Calculated properties

TASK run on Bi2In2Sb2Te9, Sn substituting for Bi in a sheet, 1 in 4 finished: work function Φ = 4.87 eV
RS-DDH run on Ba2SrV2O8 (barium strontium vanadium oxide) (space group R-3m, rhombohedral), neutral Sr self-interstitial (Sr(i)), 26-atom cell finished: calculated widest band gap in the vicinity of the Fermi level = 2.890 eV, total spin magnetic moment of the cell = 2 μ_B, maximum atom-resolved spin moment = 0.935 μ_B
MACE-MPA-0 (machine-learned potential) run on LaAgO (lanthanum silver oxide) (space group P4/nmm, tetragonal) finished: atomic volume = 21.3 A^3/atom
PBEsol run on BaMgCuSe3 (barium magnesium copper selenide) (space group Cmcm, orthorhombic), I-for-Se substitution (I(Se)) (4-fold site), 1 in 18 finished: density of states within about 0.4 eV of the Fermi energy = 0.623 states/eV per atom